First-principles data

Formula  Symmetry  System  Functional  Remark  Surface energy per unit area [J/m2]
O6ThTi2  P-31m  (2-1-12) face  r2SCAN  -  1.1
La2ZnO4  I4/mmm  (103) surface  r2SCAN  may be polar  1.2
CoO3Sc  Pnma  (1 1 2) face, non-spin-polarized  r2SCAN  -  1.8
Mg2O4Pd  Imma  (1 0 1) face  r2SCAN  -  1.6
LaGaSb2  C2221  (131) surface, another cut  r²SCAN+rVV10  -  0.8
NaCaBiWO6  R3  (11-26) surface  r2SCAN  -  0.7
CaO4Sc2  Fd-3m  (3 1 1) face  PBEsol  -  1.3
SnSrTe2  R-3m  (10-14) face  r²SCAN+rVV10  -  0.4
CuNbO3  C2/m  (0 1 0) face  r2SCAN  -  0.8
MgO6PdTe  P-31c  (0001) face  r2SCAN  -  0.7
Cu4MgSc5  P4/m  (1 0 0) face  r2SCAN  -  1.5
GaGe2Lu3Mg2O12  P1  (1 1 -2) face  r2SCAN  -  1.5
Ru2Tm5  C2/c  (1 1 0) face  r2SCAN  -  1.3
BaBi4KPtRh3  P-1  (0 1 1) face  r²SCAN+rVV10  -  0.8
K7LiO12Pb8  R3  (10-11) face  r2SCAN  -  0.3
NiY2  P3m1  (01-11) face, non-spin-polarized  PBEsol  -  1.1